Calculated properties

[HSE06, of the electrons alone, at long wavelengths] barium arsenate [R-3m]: birefringence = 0.017, refractive index = 1.777
[r2SCAN, of the electrons alone, at long wavelengths] trisodium phosphate [Pmn2_1]: birefringence = 0.004, refractive index = 1.473 [experiment: Na3PO4 (P-421c): refractive index = 1.493 (at 589 nm, least principal value)]
[r2SCAN, of the electrons alone, at long wavelengths] BiAsO3 [Pna2_1]: birefringence = 0.104, refractive index = 2.210
[r2SCAN, of the electrons alone, at long wavelengths] wurtzite lanthanum nitride: birefringence = 0.031, refractive index = 2.559
[r2SCAN0, of the electrons alone, at long wavelengths] aluminum tungsten oxide Al2WO6 [P6/mcc]: birefringence = 0.142, refractive index = 1.619
[r2SCAN, of the electrons alone, at long wavelengths] Li4Al3Ti3Nb5O25 [Cm]: birefringence = 0.056, refractive index = 2.152
[r2SCANh, of the electrons alone, at long wavelengths] bismuth niobium oxide Bi3NbO7 [P-1]: birefringence = 0.061, refractive index = 2.388
[r2SCAN, of the electrons alone, at long wavelengths] gallium vanadium oxide GaV3O9 [C2/c]: birefringence = 0.043, refractive index = 1.954
[r2SCANh, of the electrons alone, at long wavelengths] zirconium titanium oxide ZrTi3O8 [P2]: birefringence = 0.185, refractive index = 2.376
[r2SCAN, of the electrons alone, at long wavelengths] Hf3TeS5 [P31m]: birefringence = 0.891, refractive index = 2.915
[r2SCAN, of the electrons alone, at long wavelengths] calcite-type gallium borate: birefringence = 0.093, refractive index = 1.860
[B3LYP, of the electrons alone, at long wavelengths] Li2ZnAl2(CN2)5 [C222_1]: birefringence = 0.585, refractive index = 1.882
[r2SCANh, of the electrons alone, at long wavelengths] 15R-zinc sulfide: birefringence = 0.017, refractive index = 2.270 [experiment: ZnS (phase not stated): refractive index = 2.37 (single value); ZnS (wurtzite, P63mc): size of the birefringence = 0.02]
[r2SCAN, of the electrons alone, at long wavelengths] W3Mo2Te6S4 [P1]: birefringence = 1.596, refractive index = 3.475
[r2SCAN, of the electrons alone, at long wavelengths] CuBe2BS4 [I-42m]: birefringence = 0.045, refractive index = 2.488
[r2SCAN, of the electrons alone, at long wavelengths] Mg5Sn3(CN2)2N6 [R-3m]: birefringence = 0.026, refractive index = 2.241
[r2SCAN, of the electrons alone, at long wavelengths] rubidium magnesium telluride Rb2Mg3Te4 [Pm]: birefringence = 0.120, refractive index = 2.127
[HSE06, on the structure from r2SCAN+U, of the electrons alone, at long wavelengths] nickel orthosilicate [Fd-3m]: birefringence = 0.000, refractive index = 1.950 [experiment: Ni2SiO4 (orthorhombic, Pnma): refractive index = 2.019 (at 589 nm, greatest principal value)]
[HSE06, of the electrons alone, at long wavelengths] pyrochlore bismuth pyrotitanate: birefringence = 0.000, refractive index = 2.575
[HSE06, of the electrons alone, at long wavelengths] Zr3TiNb4O12N4 [Cm]: birefringence = 0.487, refractive index = 2.366